compound, system, theory, remark, segregation energy from a substitutional site in bulk RuAl (negative if bound) (most stable site) [eV]
P substituting for Ru at the Σ3 (111)[11̄0] symmetric tilt grain boundary in RuAl with the CsCl structure, one impurity atom per 0.62 nm², RPBE, not checked against measurements, -1.64